First-principles data

[rMGGAC] Cd2ZnO3 (Imm2), S substituting for O (next to 3 Cd and 1 Zn), 16.7% S: calculated widest DOS gap near the Fermi level E_F = 0.608 eV, calculated electronic gap between occupied and empty levels = 0.608 eV
[r²SCAN] Ir2PtCuAl8 (P422), neutral Ir vacancy (next to 8 Al and 2 Cu), 24-atom cell, from the pure elements: ΔE_f = 2.87 eV
[vdW-DF2] Ag3Pt2Cu3 (C2/m, No. 12): DOS near E_F (about ±0.4 eV) = 0.333 states/eV per atom
[r2SCAN+D3(BJ)] Ba5Al6 (P-6m2), Rb substituting for Ba (5-fold site), 1 in 15: substitution energy E_sub = 1.06 eV
[vdW-DF2] Ga2AlPAs2 (010) (Imm2, No. 44), 7.9 Å film: valence band maximum below the vacuum level = 5.30 eV
[rVV10] Sn4S3Se4Te (Pm, No. 6), neutral sulfur-on-tin antisite defect (S(Sn)) (next to 4 S and 2 Se), 24-atom cell, from the pure elements: ΔE_f = 2.35 eV
[OFR2] CaYPd4Al2 (P-6m2, No. 187), tantalum substituting for yttrium (Ta(Y)), 1 in 4: substitution energy E_sub = 2.36 eV
[HSEsol] Be2CdSe3 (010) (Fdd2, No. 43), 17.4 Å film: calculated band gap = 3.25 eV
[GGA-PBEsol] Ti4Ag3 (110) (I4/mmm, No. 139), 6.1 Å film: specific surface energy = 1.93 J/m^2
[HSE03] AlB2-type HfB2 (P6/mmm), Al substituting for Hf, 25% Al: DOS near E_F (about ±0.4 eV) = 0.101 states/eV per atom
[PET-OMat-S (machine-learned potential)] Mg4AgGa5 (110) (P4/mmm, No. 123), 8.5 Å film: specific surface energy = 0.62 J/m^2
[r2SCAN+rVV10+SOC] Ti3AlC (Pm-3m, No. 221), lead substituting for aluminum (Pb(Al)), 1 in 8: DOS near E_F (about ±0.4 eV) = 0.674 states/eV per atom
[r²SCAN] Ti2Ru3Ga (P4/mmm), (101) surface, 11.5 Å film: mean NN distance = 2.533 Å, film thickness t from the outermost nuclear positions = 10.31 Å, shortest interatomic distance = 2.404 Å
[GGA-PBEsol] Ta4Ru (I4/m, No. 87): DOS near E_F (about ±0.2 eV) = 0.629 states/eV per atom
[GAM] Mn2ZrWO8 (100) (Cmmm, No. 65), 9.7 Å film (remark: not the ground state; doubtful: it includes the strain energy of another functional's geometry): specific surface energy = 0.82 J/m^2
[GGA-PBEsol] Fe6PtPdNi2 (110) (P4mm, No. 99), 7.5 Å film: specific surface energy = 2.43 J/m^2
[OFR2] Y3Zn2Ga (C2/m, No. 12): calculated band gap = 0.00 eV
[HSE06+D3(BJ)] GeBiTe3 (P-31m, No. 162), lead substituting for bismuth (Pb(Bi)), 1 in 6 (remark: doubtful: it includes the strain energy of another functional's geometry): substitution energy E_sub = 0.07 eV
[HSE] CaAu2AgAl2 (10-10) (P-3m1, No. 164), 7.7 Å film: DOS near E_F (about ±0.2 eV) = 0.291 states/eV per atom
[HSE06+D3(BJ)] TaMo3S7Se (P3m1), Br substituting for S (site 3 of 7), 1 in 28: substitution energy E_sub = -0.21 eV
[HLE16] RbGeVCl6 (P312, No. 149): maximum spin magnetic moment on a single atom = 2.502 μB
[r²SCAN] MgYPdAu (110) (F-43m, No. 216), 11.9 Å film: mean NN distance = 2.848 Å, film thickness t from the outermost nuclear positions = 9.797 Å, shortest interatomic distance = 2.778 Å
[HSE] A15 V3Sn, antimony substituting for tin (Sb(Sn)), 1 in 8 (remark: doubtful: it includes the strain energy of another functional's geometry): substitution energy E_sub = -0.93 eV
[HSE12s] IrGeSe (100) (P21, No. 4), 11.2 Å film: valence band maximum below the vacuum level = 5.13 eV